First-principles data

| crystal | case | functional | remark | reaction energy of filling the O vacancy (negative if favourable) (from ½F2, charge 0 when empty and +1 when filled, Fermi level at the conduction band minimum) [eV] | reaction energy of filling the O vacancy (negative if favourable) (from ½F2, charge +2 when empty and +1 when filled, Fermi level at the conduction band minimum) [eV] |
|---|---|---|---|---|---|
| one F atom replacing one O atom in a-InGaZnO4 cooled at a rate of 3 K ps⁻¹ | parent site O, CN = 3: Zn (1.99 Å), In (2.03 Å), In (2.05 Å) | HSE06 (relaxed in HSE06) | a learned potential made the glass; not checked against measurements; one site in one model | -3.74 | -4.67 |